Task: estimate the ωB97M-V/SMD//B3LYP-D4 with no outer waters result for [Ti(C6H7O7)(OH)(H2O)3]2+ in water (distorted octahedral, singlet, ligand bound by 1 alcohol O and 1 carboxyl O, protonated at carboxyl O ×3; ligand, in any protonation state: citrate).
Answer: IAO charge on Ti 1.52 e, intrinsic atomic orbital charge on the citrate ligand 0.04 e, average intrinsic atomic orbital (IAO) charge per coordinated water molecule 0.22 e, net charge of the coordinated OH group in the intrinsic atomic orbital basis -0.21 e and most positive IAO partial charge among the hydrogen atoms 0.455 e

Task: estimate the vdW-DF2 result for trimethyl(pyrrolidino)silane adsorbed on bare TiN(100) (coverage 0.86 per nm², intact) (remark: the same calculation in r2SCAN+rVV10 missed its lab check).
Answer: energy of adsorption, negative when adsorption is favorable -0.76 eV